Simulation summary

Calculations on Sc2Au2Zn3 (space group C2/m) with PET-MAD-S 1.6 (machine-learned potential) yield a formation energy of -0.58 eV/atom.
With rMS-RPBEl, we obtain for ordered CdSn$_{0.5}$Ge$_{0.5}$As$_{2}$ (space group Ama2, No. 40) (remark: doubtful: it includes the strain energy of another functional's geometry) a formation energy of -0.04 eV/atom.
With optPBE-vdW, we obtain for Nb$_{6}$CoRh (space group P$\bar{4}$m2, No. 115) (remark: doubtful: it includes the strain energy of another functional's geometry) a formation energy of -0.15 eV/atom.
Calculations on TiVS$_{3}$Se (space group Pm, No. 6) with HSE06 (remark: doubtful: it includes the strain energy of another functional's geometry) yield a formation energy of -1.19 eV/atom.
With PBEsol, we obtain for MnFeCo$_{3}$Pt$_{3}$ (space group P4mm, No. 99) a formation energy of -0.08 eV/atom.
Calculations on Cd$_{3}$GeS$_{3}$Te (space group Amm2, No. 38) with r²SCAN yield a formation energy of -0.52 eV/atom.
With PBEsol, we obtain for VPd2Au (space group Cmcm) (remark: not the ground state) a formation energy of -0.18 eV/atom.
Calculations on InGeP (space group P6$_{3}$mc, No. 186) with RPA@r2SCAN yield a formation energy of 0.08 eV/atom.
With MACE-MPA-0 (machine-learned potential), we obtain for Zn$_{6}$Te$_{5}$S (space group I222, No. 23) a formation energy of -0.37 eV/atom.
With OFR2, we obtain for C18H10O4 (space group P-1) (remark: doubtful: it includes the strain energy of another functional's geometry) a formation energy of -0.18 eV/atom.
With PBEsol, we obtain for ordered Mg$_{0.5}$Zn$_{0.5}$S$_{0.75}$Se$_{0.25}$ (space group C2/m, No. 12) a formation energy of -0.97 eV/atom.
With SevenNet-0 (machine-learned potential), we obtain for Lu3ZnN (space group P4/mmm) a formation energy of -0.82 eV/atom.
Calculations on Ni$_{3}$AgCu$_{2}$Au$_{2}$ (space group R3m, No. 160) with LDA (remark: doubtful: it includes the strain energy of another functional's geometry) yield a formation energy of 0.10 eV/atom.
With rev-vdW-DF2, we obtain for LaIrPb$_{2}$ (space group Cmcm, No. 63) a formation energy of -0.13 eV/atom.
Calculations on Sc$_{4}$IrCoAu$_{2}$ (space group R$\bar{3}$m, No. 166) with r²SCAN (remark: doubtful: it includes the strain energy of another functional's geometry) yield a formation energy of -0.76 eV/atom.
Calculations on PdNi2InSb (space group P3m1) with HSE06 yield a formation energy of -0.35 eV/atom.
With r2SCAN+D3(BJ), we obtain for C$_{6}$F$_{4}$Cl$_{2}$ (space group P2$_{1}$/c, No. 14) a formation energy of -0.70 eV/atom.
Calculations on NICl$_{6}$ (space group P$\bar{4}$2$_{1}$m, No. 113) with r2SCAN+D3(BJ) yield a formation energy of 0.05 eV/atom.
Calculations on Ta$_{5}$V$_{4}$Co (space group P4/mmm, No. 123) with PET-OMat-S (machine-learned potential) yield a formation energy of -0.03 eV/atom.
With vdW-DF2, we obtain for TiPt$_{7}$ (space group P$\bar{6}$m2, No. 187) (remark: doubtful: it includes the strain energy of another functional's geometry) a formation energy of -0.23 eV/atom.
With TM, we obtain for PdIr2Si2 (space group P-3m1) a formation energy of -0.58 eV/atom.
Calculations on IrSi$_{2}$ (space group C2/m, No. 12) with r²SCAN yield a formation energy of -0.50 eV/atom.
Calculations on Ru$_{2}$NiCu$_{2}$Al$_{5}$ (space group Cm, No. 8) with vdW-DF (remark: doubtful: it includes the strain energy of another functional's geometry) yield a formation energy of -0.34 eV/atom.
With optB88-vdW, we obtain for CuBi$_{2}$S$_{4}$ (space group C2/m, No. 12) (remark: doubtful: it includes the strain energy of another functional's geometry) a formation energy of -0.43 eV/atom.
With r²SCAN, we obtain for UPdBi$_{2}$ (space group P4/nmm, No. 129) a formation energy of -0.42 eV/atom.
With r²SCAN, we obtain for Co2Pt2Cu3 (space group C2/m) (remark: doubtful: it includes the strain energy of another functional's geometry) a formation energy of -0.02 eV/atom.
Calculations on Ti4Co3IrSb4 (space group P-43m) with PET-OMat-S (machine-learned potential) yield a formation energy of -0.68 eV/atom.
With PBEsol, we obtain for NdBiSbO4I (space group I4/mmm) a formation energy of -2.01 eV/atom.
Calculations on GaYN$_{2}$ (space group P$\bar{3}$m1, No. 164) with rev-vdW-DF2 yield a formation energy of -0.91 eV/atom.
Calculations on Ta5Mn4Co (space group P4/mmm) with PBEsol yield a formation energy of -0.24 eV/atom.
Calculations on CuMg$_{3}$O$_{4}$ (space group R$\bar{3}$m, No. 166) with r²SCAN yield a formation energy of -2.39 eV/atom.
Calculations on Pb2Pt2SSe3 (space group P4mm) with LDA yield a formation energy of -0.31 eV/atom.